We ran HSE06 on Sc2AlInN4 in Cmmm (remark: doubtful: it includes the strain energy of another functional's geometry) and found that its mixing energy relative to Sc3InN4 and Al3InN4 in the Cmmm structure is 47.84 meV per atom.